LAK on r²SCAN geometries run on a-Ga-Zn-O (cation ratio Ga:Zn = 5:1), O atom (bonded to 2 Ga and 2 Zn; 3.97 Å from the defect) at an O vacancy holding two H (charge +2; as one H on metal and a hydroxyl; the missing O was bonded to 3 Ga; nearest metals Ga at 1.9 Å, Ga at 2.0 Å, Ga at 2.1 Å, Zn at 3.0 Å and Ga at 3.1 Å) (remark: such values missed their lab check; a learned potential made the glass) finished: electric quadrupole coupling constant C_Q of the O-17 nucleus = 1.79 MHz
LAK on r²SCAN geometries run on amorphous InGaZnO_x (In/Ga/Zn molar ratio 2/3/1), O atom (bonded to 3 In and 1 Ga; 4.00 Å from the defect) at interstitial H (charge -1; as a hydroxyl; nearest metals Ga at 2.6 Å, Ga at 2.6 Å, Ga at 2.8 Å, Ga at 3.4 Å and Zn at 3.4 Å) (remark: such values missed their lab check; a learned potential made the glass; it may ionize in a larger cell; metals trap two of the electrons, and in HSE06 such forms are almost never as stable as charge +1; the sign means little, as η is near 1) finished: electric quadrupole coupling constant C_Q of the O-17 nucleus = 2.57 MHz
HSE06 on r²SCAN geometries run on amorphous InGaZnO_x (In/Ga/Zn molar ratio 1/1/4), O atom (bonded to 2 In and 2 Zn; 3.77 Å from the defect) at an O vacancy (charge +2; the missing O was bonded to 1 In and 3 Zn; nearest metals Zn at 1.8 Å, Zn at 2.0 Å, Zn at 2.2 Å, In at 2.4 Å and Ga at 3.5 Å) (remark: such values missed their lab check; a learned potential made the glass) finished: electric quadrupole coupling constant C_Q of the O-17 nucleus = 2.76 MHz
HSE06 on r²SCAN geometries run on amorphous InGaZnO_x (In/Ga/Zn molar ratio 5/1/6), O atom (bonded to 2 In and 2 Zn; 3.52 Å from the defect) at interstitial H (charge +1; as a hydroxyl; nearest metals Zn at 2.4 Å, In at 2.5 Å, In at 2.6 Å, In at 2.7 Å and In at 3.0 Å) (remark: such values missed their lab check; a learned potential made the glass; the structure isn't a minimum in HSE06) finished: electric quadrupole coupling constant C_Q of the O-17 nucleus = 3.50 MHz
r²SCAN run on amorphous In-Ga-Zn oxide (In:Ga:Zn = 3:2:1), O atom (bonded to 2 In and 2 Ga at 1.90 to 2.27 Å), defect-free, quenched sample 3 (remark: such values missed their lab check; a learned potential made the glass; the sign means little, as η is near 1) finished: electric quadrupole coupling constant C_Q of the O-17 nucleus = 3.12 MHz, quadrupole asymmetry parameter η = 0.91
r²SCAN run on amorphous In-Zn oxide (In:Zn = 1:1), O atom (bonded to 1 In and 2 Zn at 1.85 to 2.02 Å), defect-free, quenched sample 6 (remark: such values missed their lab check; a learned potential made the glass) finished: electric quadrupole coupling constant C_Q of the O-17 nucleus = 4.88 MHz, quadrupole asymmetry parameter η = 0.12
r²SCAN run on a-Ga-Zn-O (cation ratio Ga:Zn = 1:5), O atom (bonded to 1 Ga and 2 Zn; 3.54 Å from the defect) at an O vacancy (charge 0; the missing O was bonded to 4 Zn; nearest metals Zn at 1.6 Å, Zn at 1.7 Å, Zn at 1.9 Å, Zn at 2.4 Å and Zn at 3.1 Å) (remark: such values missed their lab check; a learned potential made the glass) finished: electric quadrupole coupling constant C_Q of the O-17 nucleus = 4.53 MHz, quadrupole asymmetry parameter η = 0.23
HSE06 on r²SCAN geometries run on a-In-Zn-O (cation ratio In:Zn = 1:5), O atom (bonded to 2 In and 2 Zn at 1.93 to 2.30 Å), quenched sample no. 6, free of defects (remark: such values missed their lab check; a learned potential made the glass) finished: electric quadrupole coupling constant C_Q of the O-17 nucleus = -2.60 MHz
HSE06 on r²SCAN geometries run on a-In-Zn-O (cation ratio In:Zn = 2:1), O atom (bonded to 3 In; to 4 In without the defect; 2.44 Å from the defect) at interstitial H (charge -1; as a hydroxyl; nearest metals In at 2.4 Å, In at 2.5 Å, In at 2.6 Å, Zn at 2.6 Å and In at 2.9 Å) (remark: such values missed their lab check; a learned potential made the glass; the structure isn't a minimum in HSE06; it may ionize in a larger cell; metals trap two of the electrons, and in HSE06 such forms are almost never as stable as charge +1; includes a lasting rearrangement of the glass) finished: electric quadrupole coupling constant C_Q of the O-17 nucleus = 4.87 MHz
HSE06 on r²SCAN geometries run on amorphous Ga-Zn oxide (Ga:Zn = 1:1), O atom (neighbours Ga at 1.91 Å (which has 4 O), Zn at 1.96 Å (3 O), Zn at 2.07 Å (4 O), Zn at 2.14 Å (4 O); 3.06 Å from the defect) at an O vacancy with one H 2.2 Å away (charge -1; as H on metal; the missing O was bonded to 1 Ga and 3 Zn; the metals nearest to the vacant site are Ga at 1.5 Å, Zn at 1.7 Å, Zn at 1.8 Å, Zn at 2.0 Å and Ga at 3.3 Å) (remark: such values missed their lab check; a learned potential made the glass; metals trap two of the electrons) finished: electric quadrupole coupling constant C_Q of the O-17 nucleus = 1.81 MHz, quadrupole asymmetry parameter η = 0.36
HSE06 on r²SCAN geometries run on amorphous Ga-Zn oxide (Ga:Zn = 1:2), O atom (bonded to 2 Ga and 1 Zn at 1.83 to 2.03 Å) (the higher in coupling of 2 such), defect-free, quenched sample 6 (remark: such values missed their lab check; a learned potential made the glass) finished: electric quadrupole coupling constant C_Q of the O-17 nucleus = 6.15 MHz
r²SCAN run on amorphous InGaZnO_x (In/Ga/Zn molar ratio 3/1/1), O atom (bonded to 1 In, 1 Ga and 1 Zn; 2.78 Å from the defect) at an O vacancy (charge +2; the missing O was bonded to 2 In and 2 Zn; nearest metals In at 2.0 Å, In at 2.2 Å, Zn at 2.6 Å, Zn at 2.9 Å and Zn at 3.1 Å) (remark: such values missed their lab check; a learned potential made the glass; includes a lasting rearrangement of the glass; the sign means little, as η is near 1) finished: electric quadrupole coupling constant C_Q of the O-17 nucleus = 4.42 MHz, quadrupole asymmetry parameter η = 0.90
HSE06 on r²SCAN geometries run on a-In-Ga-O (cation ratio In:Ga = 1:2), O atom (bonded to 3 Ga; 2.89 Å from the defect) at an O vacancy holding one H (charge -1; as H on metal; the missing O was bonded to 3 Ga; nearest metals Ga at 1.6 Å, In at 2.2 Å, Ga at 2.3 Å, Ga at 2.9 Å and Ga at 3.4 Å) (remark: such values missed their lab check; a learned potential made the glass; metals trap two of the electrons, and in HSE06 such forms are almost never as stable as charge +1) finished: electric quadrupole coupling constant C_Q of the O-17 nucleus = 5.42 MHz
r²SCAN run on low-density non-crystalline InGaZnO4 (mass density 5.53 g/cm³), O atom (bonded to 2 Ga and 1 Zn; 2.85 Å from the defect) at interstitial H (charge +1; as a hydroxyl; nearest metals Zn at 2.4 Å, Ga at 2.7 Å, Zn at 2.8 Å, Ga at 2.8 Å and Zn at 2.9 Å) (remark: such values missed their lab check; a learned potential made the glass) finished: electric quadrupole coupling constant C_Q of the O-17 nucleus = 5.73 MHz, quadrupole asymmetry parameter η = 0.27
r²SCAN run on amorphous InGaZnO_x (In/Ga/Zn molar ratio 1/2/1), O atom (bonded to 2 In, 1 Ga and 1 Zn; to 2 In and 1 Ga without the defect; 3.26 Å from the defect) at interstitial H (charge -1; as a hydroxyl; nearest metals In at 2.5 Å, Zn at 2.6 Å, In at 2.7 Å, In at 2.7 Å and Zn at 2.8 Å) (remark: such values missed their lab check; a learned potential made the glass; it may ionize in a larger cell; metals trap two of the electrons, and in HSE06 such forms are almost never as stable as charge +1; includes a lasting rearrangement of the glass) finished: electric quadrupole coupling constant C_Q of the O-17 nucleus = -1.88 MHz, quadrupole asymmetry parameter η = 0.79
LAK on r²SCAN geometries run on amorphous-phase Ga2O3, O atom (bonded to 3 Ga; 2.46 Å from the defect) at an O vacancy (charge +2; the missing O was bonded to 4 Ga; nearest metals Ga at 2.1 Å, Ga at 2.2 Å, Ga at 2.3 Å, Ga at 2.5 Å and Ga at 3.4 Å) (remark: such values missed their lab check; a learned potential made the glass) finished: electric quadrupole coupling constant C_Q of the O-17 nucleus = 5.36 MHz
HSE06 on r²SCAN geometries run on a-Ga-Zn-O (cation ratio Ga:Zn = 2:1), O atom (bonded to 2 Ga and 1 Zn; 3.46 Å from the defect) at an O vacancy holding one H (charge -1; as H on metal; the missing O was bonded to 2 Ga and 1 Zn; nearest metals Ga at 1.4 Å, Zn at 1.8 Å, Ga at 2.2 Å, Ga at 3.1 Å and Ga at 3.2 Å) (remark: such values missed their lab check; a learned potential made the glass; metals trap two of the electrons) finished: electric quadrupole coupling constant C_Q of the O-17 nucleus = 5.08 MHz
LAK on r²SCAN geometries run on amorphous In-Ga-Zn oxide (In:Ga:Zn = 1:3:6), O atom (bonded to 1 In, 1 Ga and 1 Zn; 1.97 Å from the defect) at interstitial H (charge +1; as a hydroxyl; nearest metals Zn at 2.4 Å, Zn at 2.4 Å, Zn at 2.6 Å, Ga at 2.8 Å and Zn at 2.8 Å) (remark: such values missed their lab check; a learned potential made the glass; includes a lasting rearrangement of the glass) finished: electric quadrupole coupling constant C_Q of the O-17 nucleus = 3.18 MHz
HSE06 on r²SCAN geometries run on a-In-Ga-O (cation ratio In:Ga = 2:1), O atom (bonded to 3 In and 1 Ga; 3.95 Å from the defect) at interstitial H (charge -1; as a hydroxyl; nearest metals Ga at 2.4 Å, In at 2.5 Å, In at 2.7 Å, In at 2.9 Å and In at 3.0 Å) (remark: such values missed their lab check; a learned potential made the glass; the structure isn't a minimum in HSE06; it may ionize in a larger cell; metals trap two of the electrons, and in HSE06 such forms are almost never as stable as charge +1) finished: electric quadrupole coupling constant C_Q of the O-17 nucleus = -2.30 MHz
r²SCAN run on a-In-Zn-O (cation ratio In:Zn = 5:1), O atom (bonded to 4 In at 2.06 to 2.63 Å), quenched sample no. 3, free of defects (remark: such values missed their lab check; a learned potential made the glass) finished: electric quadrupole coupling constant C_Q of the O-17 nucleus = 1.63 MHz, quadrupole asymmetry parameter η = 0.68
r²SCAN run on amorphous In-Zn oxide (In:Zn = 1:2), O atom (bonded to 2 In and 2 Zn; 2.84 Å from the defect) at an O vacancy holding one H (charge -1; as H on metal; the missing O was bonded to 2 In and 2 Zn; nearest metals Zn at 1.9 Å, In at 2.1 Å, Zn at 2.4 Å, In at 2.5 Å and Zn at 2.9 Å) (remark: such values missed their lab check; a learned potential made the glass; it may ionize in a larger cell; metals trap two of the electrons, and in HSE06 such forms are almost never as stable as charge +1; includes a lasting rearrangement of the glass) finished: electric quadrupole coupling constant C_Q of the O-17 nucleus = -2.09 MHz, quadrupole asymmetry parameter η = 0.39
r²SCAN run on amorphous InGaZnO_x (In/Ga/Zn molar ratio 2/1/3), O atom (bonded to 2 In and 2 Zn; 3.62 Å from the defect) at an O vacancy (charge 0; the missing O was bonded to 2 In and 1 Zn; nearest metals In at 1.7 Å, In at 2.2 Å, Zn at 2.4 Å, In at 3.0 Å and In at 3.1 Å) (remark: such values missed their lab check; a learned potential made the glass) finished: electric quadrupole coupling constant C_Q of the O-17 nucleus = 2.95 MHz, quadrupole asymmetry parameter η = 0.46
HSE06 on r²SCAN geometries run on amorphous InGaZnO_x (In/Ga/Zn molar ratio 10/1/1), O atom (bonded to 3 In at 1.97 to 2.20 Å), quenched sample no. 5, free of defects (remark: such values missed their lab check; a learned potential made the glass) finished: electric quadrupole coupling constant C_Q of the O-17 nucleus = 3.90 MHz
LAK on r²SCAN geometries run on amorphous In-Ga-Zn oxide (In:Ga:Zn = 2:1:2), O atom (bonded to 1 In and 2 Ga; 3.19 Å from the defect) at an O vacancy (charge +2; the missing O was bonded to 2 In and 1 Ga; nearest metals Ga at 2.0 Å, In at 2.4 Å, In at 2.4 Å, Zn at 3.1 Å and Ga at 3.3 Å) (remark: such values missed their lab check; a learned potential made the glass) finished: electric quadrupole coupling constant C_Q of the O-17 nucleus = 4.70 MHz
LAK on r²SCAN geometries run on amorphous InGaZnO_x (In/Ga/Zn molar ratio 1/1/2), O atom (bonded to 1 In, 1 Ga and 2 Zn; 3.27 Å from the defect) at an O vacancy (charge 0; the missing O was bonded to 1 Ga and 2 Zn; nearest metals Zn at 1.6 Å, Ga at 1.6 Å, Zn at 2.1 Å, Zn at 3.3 Å and Ga at 3.3 Å) (remark: such values missed their lab check; a learned potential made the glass; includes a lasting rearrangement of the glass) finished: electric quadrupole coupling constant C_Q of the O-17 nucleus = -2.25 MHz
r²SCAN run on amorphous In-Ga-Zn oxide (In:Ga:Zn = 2:1:1), O atom (bonded to 1 In, 1 Ga and 1 Zn; to 2 In, 1 Ga and 1 Zn without the defect; 2.62 Å from the defect) at an O vacancy with one H 3.7 Å away (charge -1; as H on metal; the missing O was bonded to 1 In, 1 Ga and 1 Zn; the metals nearest to the vacant site are In at 2.2 Å, In at 2.6 Å, Ga at 3.3 Å, Zn at 3.6 Å and Ga at 3.8 Å) (remark: such values missed their lab check; a learned potential made the glass; it may ionize in a larger cell; metals trap two of the electrons, and in HSE06 such forms are almost never as stable as charge +1; includes a lasting rearrangement of the glass) finished: electric quadrupole coupling constant C_Q of the O-17 nucleus = 6.20 MHz, quadrupole asymmetry parameter η = 0.42
r²SCAN run on a-In-Ga-O (cation ratio In:Ga = 3:1), O atom (bonded to 2 In and 1 Ga; 3.70 Å from the defect) at interstitial H (charge -1; as a hydroxyl; nearest metals Ga at 2.3 Å, In at 2.7 Å, In at 2.8 Å, In at 2.9 Å and In at 3.1 Å) (remark: such values missed their lab check; a learned potential made the glass; metals trap two of the electrons, and in HSE06 such forms are almost never as stable as charge +1; includes a lasting rearrangement of the glass) finished: electric quadrupole coupling constant C_Q of the O-17 nucleus = 5.54 MHz, quadrupole asymmetry parameter η = 0.36
r²SCAN run on amorphous InGaZnO_x (In/Ga/Zn molar ratio 4/1/1), O atom (bonded to 2 In, 1 Ga and 1 Zn; 3.85 Å from the defect) at interstitial H (charge +1; as a hydroxyl; nearest metals In at 2.5 Å, In at 2.6 Å, In at 2.6 Å, In at 2.7 Å and Ga at 2.8 Å) (remark: such values missed their lab check; a learned potential made the glass) finished: electric quadrupole coupling constant C_Q of the O-17 nucleus = -3.39 MHz, quadrupole asymmetry parameter η = 0.75
r²SCAN run on amorphous InGaZnO_x (In/Ga/Zn molar ratio 1/4/1), O atom (bonded to 3 Ga; 2.69 Å from the defect) at an O vacancy (charge +2; the missing O was bonded to 1 In, 1 Ga and 1 Zn; nearest metals Ga at 2.4 Å, Zn at 2.6 Å, In at 2.6 Å, Ga at 2.8 Å and Ga at 2.9 Å) (remark: such values missed their lab check; a learned potential made the glass) finished: electric quadrupole coupling constant C_Q of the O-17 nucleus = 6.86 MHz, quadrupole asymmetry parameter η = 0.46
LAK on r²SCAN geometries run on a-In-Ga-O (cation ratio In:Ga = 1:5), O atom (bonded to 1 In and 2 Ga; 2.84 Å from the defect) at an O vacancy holding two H (charge 0; as two H on metals; the missing O was bonded to 3 Ga; nearest metals Ga at 1.9 Å, Ga at 2.0 Å, Ga at 2.1 Å, Ga at 3.7 Å and Ga at 3.9 Å) (remark: such values missed their lab check; a learned potential made the glass) finished: electric quadrupole coupling constant C_Q of the O-17 nucleus = 5.22 MHz
r²SCAN run on amorphous InGaZnO_x (In/Ga/Zn molar ratio 1/3/2), O atom (bonded to 1 In, 2 Ga and 1 Zn; 3.58 Å from the defect) at interstitial H (charge +1; as a hydroxyl; nearest metals Zn at 2.3 Å, Ga at 2.3 Å, Zn at 2.8 Å, Ga at 2.9 Å and Ga at 3.0 Å) (remark: such values missed their lab check; a learned potential made the glass; includes a lasting rearrangement of the glass) finished: electric quadrupole coupling constant C_Q of the O-17 nucleus = -1.50 MHz, quadrupole asymmetry parameter η = 0.38
HSE06 on r²SCAN geometries run on amorphous In-Ga oxide (In:Ga = 1:1), O atom (bonded to 2 In and 1 Ga at 1.85 to 2.09 Å), defect-free, quenched sample 8 (remark: such values missed their lab check; a learned potential made the glass) finished: electric quadrupole coupling constant C_Q of the O-17 nucleus = 5.26 MHz